Crystal & System & Functional & Remark & Result \\
\hline
fluorinated (-111) face of monoclinic-phase ZrO$_2$ carrying 18.0 fluorine atoms per square nanometer & surface Zr atom (bonded to 5 F and 4 O; 2.1 Å below the surface's top heavy atom; one of 3 alike) & HSE06 ΔSCF on r2SCAN+rVV10 geometries & its lab check passed, but had no case like this; the surface is metastable, as it has a lower form; less sure for a transition metal in a compound & Zr 3d5/2 chemical shift referenced to the substrate's own Zr 3d5/2 line 1.41 eV \\
amorphous SiO$_2$ surface at a coverage of 4.1 OH per nm² & Zr atom (in C11H24N3Zr; bonded to 3 N and 5 C, and to O of the surface) of reacted ZrCp(NMe2)3 (turned into C11H24N3Zr (with H from the slab, on O)), adsorption density 0.69 nm⁻² & PBEsol ΔSCF on r2SCAN+rVV10 geometries & not checked against measurements; one small patch, and a learned potential made the glass; the surface is metastable, as it has a lower form; other products may be lower; less sure for a transition metal in a compound & core-level Zr 3d5/2 binding-energy shift (relative to Zr bonded to 3 N and 5 C in gaseous ZrCp(NMe2)3) 0.44 eV \\